Computed values

Q: What does r²SCAN+rVV10//rev-vdW-DF2 give for CH3OH on Mo(110) in the presence of preadsorbed Cp (2.3 × 10¹⁴ cm⁻²) (surface cell area 1.75 nm²) (remark: the same calculation in rev-vdW-DF2 missed its lab check on clean surfaces)?
A: The adsorption energy E_ads (negative = bound) is -0.84 eV.

Task: estimate the RPA+rSE@PBEsol//r²SCAN+rVV10 result for aniline adsorbed on Si(100)-(2×1), with one H on each dimer atom (molecular adsorption, coverage 0.85 nm⁻²) (remark: not checked against measurements).
Answer: adsorption energy (negative if bound) -0.36 eV